Calculated properties

Calculations on the (100) facet of Hg3Zn2Te5 [C2] (5.0-Å-thick slab) with HISS yield a theoretical band gap of 2.77 eV.

Calculations on Co4NiPd3 [P-6m2] with PBEsol yield a theoretical band gap of 0.00 eV.

With PBEsol, we obtain for MgAgInTe3 [P1] a theoretical band gap of 0.37 eV.

With HISS, we obtain for Nb6AgHg3 [Amm2] a theoretical band gap of 0.00 eV.